Simulation summary

We ran DFT-PBE on lanthanum rhodium arsenide (LaRh2As2) (space group P4/nmm, no. 129) (+1.5% isotropic strain within the (001) plane) and found that its N(E) within ~0.2 eV of EF is 0.771 states/eV per atom, its strain energy per atom is 4.126 meV per atom and its average in-plane stress (tensile positive) is 2.108 GPa.